{"compound": "Al₃GaN₆Sc₂", "space_group": "P4mm", "system": "In replacing Al (In_{Al}) (site 3 of 3), 1/12 substitution", "method": "DFT (r2SCAN)", "lattice parameter along the a axis [Å]": 3.038, "cell parameter along the c axis [Å]": 12.74, "⟨dNN⟩ (dopant site, 6-fold coordination) [Å]": 2.245, "relative change in mean atomic volume [%]": 1.824}
{"compound": "AsLaPt", "system": "thin (110)-oriented layer, approximately 7 Å thick, indexed in the ordered unit cell, with Gd on the outermost La sites", "method": "hybrid DFT (HSE06)", "max. atomic spin moment ms [Bohr magnetons]": 7.088}
{"compound": "Ca₃In₄Mg(110) surface", "space_group": "P4/mmm", "system": "10.5 Å thick film", "method": "DFT (r2SCAN)", "remark": "doubtful: the cells may differ in a second way, such as a distortion that only some of them made, so their differences needn't come from the stated change", "density of states within about 0.2 eV of the Fermi energy [states/eV per atom]": 0.455}
{"compound": "OSr₂Te", "space_group": "P4/nmm", "system": "P replacing Te (P_{Te}), 1/8 substitution", "method": "HISS", "remark": "doubtful", "calculated maximum gap around the Fermi energy [eV]": 1.579}
{"compound": "Ti3Ag", "space_group": "P4/nmm", "method": "SCAN+rVV10", "remark": "doubtful: it includes the strain energy of another functional's geometry", "ΔEf [eV atom⁻¹]": -0.01}
{"compound": "V₈Zn", "space_group": "I4/mmm", "system": "Cr replacing vanadium (Cr_{V}) (next to 12 V and 2 Zn), 1/24 substitution", "method": "DFT-PBEsol", "energy of substitution [eV]": 0.11}
{"compound": "Rb2GeCl4Br2", "space_group": "I4/mmm", "system": "Te substituting for Cl, 1 in 16", "method": "hybrid DFT (HSE06)", "calculated maximum gap around the Fermi energy [eV]": 1.418, "calculated electronic gap between occupied and empty levels [eV]": 1.418, "total spin magnetic moment of the cell [Bohr magnetons]": 1, "max. atomic spin moment ms [Bohr magnetons]": 0.470}
{"compound": "Li2Tl", "space_group": "Cmcm", "system": "Ag substituting for Tl, 1 in 12", "method": "MS-PBEl", "remark": "doubtful: it includes the strain energy of another functional's geometry", "energy of substitution [eV]": 0.36}
{"compound": "Hf₂Mg₂Pt₃", "space_group": "R3m", "system": "neutral vacant Pt site (Va_{Pt}) (site 1 of 3), supercell of 28 atoms", "method": "DFT (r2SCAN)", "mean radial displacement of the defect's first coordination shell (positive outward) [Å]": 0.007, "greatest distance moved by any host atom [Å]": 0.151}
{"compound": "Br₅CuLi₄", "space_group": "R3m", "system": "Te replacing Br (Te_{Br}) (site 3 of 5), 1/15 substitution", "method": "hybrid DFT (HSE06)", "remark": "doubtful: it includes the strain energy of another functional's geometry", "energy of substitution [eV]": 1.97}
{"compound": "AgAuLa₂", "space_group": "Pmn2₁", "method": "SevenNet-l3i5 (machine-learned potential)", "ΔEf [eV atom⁻¹]": -0.55}
{"compound": "Al₂In₃PSb₄(112̄0) surface", "space_group": "R3m", "system": "6.6 Å thick film", "method": "HSE12s", "calculated band gap [eV]": 0.77}
{"compound": "damiaoite (In₂Pt)", "system": "(311) facet, 7.7 Å thick film", "method": "N12", "calculated band gap [eV]": 0.00}
{"compound": "Hf₅N₇NbTi", "space_group": "R3m", "method": "DFT-PBEsol", "ΔEf [eV atom⁻¹]": -1.78}
{"compound": "Cr₃MoTi₂V₁₀", "space_group": "Pmmm", "method": "DFT-PBEsol", "bulk modulus K [GPa]": 201}
{"compound": "GaIn₃Se₄", "space_group": "R3m", "system": "Te replacing Se (Te_{Se}) (site 3 of 4), 1/16 substitution", "method": "r²SCAN+D3(BJ)", "energy of substitution [eV]": 0.36}